Computed values

At the rev-vdW-DF2 level, the surface reaction Ti(N(CH3)2)2Cl2(ads) + AlCl2(ads) → Ti(N(CH3)2)2Cl(ads) + AlCl3(ads) on aluminum-terminated Al3Ti(110) shows a Ti-Cl distance in the transition state (breaking bond) of 3.46 Å, a Cl-Al distance in the transition state (forming bond) of 2.37 Å, a magnitude of the transition state's imaginary frequency (rigid slab) of 60 cm-1, a net Bader charge on the adsorbate in the transition state of -2.23 e and a zero-point correction to the forward barrier of -0.02 eV.
At the rev-vdW-DF2 level, Al(N(CH3)2)2 + TiCl4 → Al(N(CH3)2)2Cl + TiCl3 (all species adsorbed, γ-TiAl(110), Al termination) (remark: the program warned about an electronic state; close to its periodic image, so may depend on the cell's size) shows a Ti-Cl distance in the transition state (breaking bond) of 3.84 Å, a Al-Cl distance in the transition state (forming bond) of 3.15 Å, a magnitude of the transition state's imaginary frequency (rigid slab) of 79 cm-1, a net Bader charge on the adsorbate in the transition state of -2.60 e and a zero-point correction to the forward barrier of -0.01 eV.
According to rev-vdW-DF2, the reaction TiCl* + H* → Ti* + HCl* on Si-terminated C54-TiSi2(111) has a Ti-Cl distance in the transition state (breaking bond) of 4.88 Å, a Cl-H distance in the transition state (forming bond) of 1.44 Å, a magnitude of the transition state's imaginary frequency (rigid slab) of 110 cm-1, a net Bader charge on the adsorbate in the transition state of 0.71 e and a zero-point correction to the forward barrier of -0.06 eV.